| Crystal | Space group | Case | Theory | Result | experiment |
|---|---|---|---|---|---|
| YHfN2 | R-3m | - | r²SCAN | calculated band gap E_g 0.00 eV | - |
| HgTi(BO3)2 | #148 | - | r²SCAN | ε_∞ 4.87 | - |
| La2Cu2Br | #187 | - | r2SCAN+rVV10, from the Fermi surface | mean plasma frequency 2.59 eV | - |
| Sr2PdSiC6 | #187 | - | r²SCAN | cell volume per atom 14.9 A^3/atom | - |
| Nb6PtCu | #200 | - | r2SCAN, from the optical spectrum | intraband plasma frequency 3.50 eV | - |
| ThAu2Tl | #225 | - | r²SCAN | density 14.77 g/cm3; E_compound − E_competing phases 20 meV per atom; cohesive energy 4.28 eV atom⁻¹; total density of states (TDOS) at E_F 0.45 per eV per atom | - |
| BaPt2P2 | #139 | wavelength: 633, thickness: 10 | PBEsol | metric chroma (C*) 3; planar-surface α_s 47 %; visible light transmission (VLT) at 10 nm film thickness 51 %; spectral bandwidth of optical hyperbolicity 0.00 eV; polarization contrast in reflectance at 633 nm 12 points | - |
| BeAs2O6 | P-31m | - | r²SCAN | density 5.35 g/cm3; E_compound − E_competing phases 182 meV per atom; cohesive energy 4.40 eV atom⁻¹ | - |
| MgAgAl | #62 | - | r²SCAN | enthalpy of formation -0.13 eV atom⁻¹ | - |
| NbO(PO4) (niobium oxyphosphate) | #15 | - | r²SCAN | magnetic moment per atom 0.00 Bohr magnetons per atom | - |
| InBr (indium(I) bromide) | #63 | - | r2SCAN+rVV10 | magnetic moment per atom 0.00 Bohr magnetons per atom | - |
| SnS (tin monosulfide) | #129 | - | HSE06 | calculated band gap E_g 1.05 eV | SnS (Pnma): band gap 1.08 eV (300 K, optical absorption) |